Calculated properties

Within rev-vdW-DF2, surface decomposition of MoO2Cl* to MoO2* + Cl* on the Si termination of Mo3Si(110) is found to have a Mo–Cl distance in the transition state, breaking bond of 3.69 Å, a ν‡ (magnitude of the imaginary frequency, fixed slab) of 20 cm^-1, a transition-state net Bader charge of the adsorbate of -2.13 e and a change in forward activation energy on including zero-point energy of -0.02 eV.
the reaction Mo((CH3)3CN)2Cl2* + Al* → Mo((CH3)3CN)2Cl* + AlCl* on Mo(110) was studied in rev-vdW-DF2 (remark: the barrier may be far too high, as the path may not begin at the reactant's lowest pose; an earlier saddle may be higher), where its Mo–Cl distance in the transition state, breaking bond equals 3.97 Å, its Cl–Al distance in the transition state, forming bond equals 2.48 Å, its ν‡ (magnitude of the imaginary frequency, fixed slab) equals 53 cm^-1, its transition-state net Bader charge of the adsorbate equals -1.85 e and its change in forward activation energy on including zero-point energy equals -0.07 eV.
Within rev-vdW-DF2, the surface reaction MoO2Cl2_ad → MoO2Cl_ad + Cl_ad on Si-terminated MoSi2(112) (tetragonal phase) in the presence of 7.3 coadsorbed O per nm² (supercell area of 1.24 nm²) (remark: the layer has a lower arrangement that the search missed; the surface itself rearranges; may include a further rebuilding of the surface) is found to have a Mo–Cl distance in the transition state, breaking bond of 3.12 Å, a ν‡ (magnitude of the imaginary frequency, fixed slab) of 61 cm^-1, a transition-state net Bader charge of the adsorbate of -3.22 e and a change in forward activation energy on including zero-point energy of -0.01 eV.
Within rev-vdW-DF2, the reaction MoO2Cl2* → MoO2Cl* + Cl* on Mo/N-terminated β-Mo2N(001) (remark: it probably has a faster way to split) is found to have a Mo–Cl distance in the transition state, breaking bond of 3.30 Å, a ν‡ (magnitude of the imaginary frequency, fixed slab) of 84 cm^-1, a transition-state net Bader charge of the adsorbate of -1.65 e and a change in forward activation energy on including zero-point energy of -0.02 eV.